DFT results

LaIn (space group P4/mmm, no. 123) by r²SCAN -> ε$_2$^inter(0.5 eV) 59, ε$_2$^inter(0.75 eV) 42, ε$_2$^inter(1 eV) 28, ε$_2$^inter(1.25 eV) 21, ε$_2$^inter(1.5 eV) 19, ε$_2$^inter(2 eV) 23